First-principles data

Formula	System	Theory	Remark	Lattice thermal conductivity at room temperature with defect scattering from force-constant changes only (defect mass neglected) [W/m·K]
β-SiC	Cu in an interstitial position, charge +1, no free-carrier scattering, 1e20 defects/cm³	r2SCAN + T-matrix and Boltzmann transport	this method missed its lab check on dopants that give free carriers; the defect's scattering is probably a little low; may not be converged in the phonon mesh	324